Computed values

A vacancy–germanium defect pair (Vac_Si–Ge_Si) in 4H-SiC in No. 186 (Si(h)–Si(h) pair, M = 2 μB (q = 0), M = 3 μB (q = -1), metastable at q = 0) was studied in r²SCAN + one-dimensional multiphonon theory with HSE06 coupling (remark: the same atoms are lower as another defect; may be a broken-symmetry spin state; the pair isn't bound at some charges; other routes probably dominate; such values missed their lab check badly, and real capture can be far faster), where its direct multiphonon-emission cross section for valence-band hole capture at 300 K, q = -1 equals 1.1e-16 cm².

Within DD-r²SCAN + one-dimensional multiphonon theory with HSE06 coupling, a gallium dopant on a zirconium site in m-ZrO₂ (net spin moment: 2 μB for charge +1, 1 μB for charge 0, metastable defect configuration for charge 0) (remark: the same atoms are lower as another defect; the host also self-traps holes; from an extrapolated curve; near or past the s-wave limit, so it only shows fast capture; such values missed their lab check badly, and real capture can be far faster) is found to have a direct multiphonon-emission cross section for valence-band hole capture at 300 K, q = 0 of 3.8e-14 cm².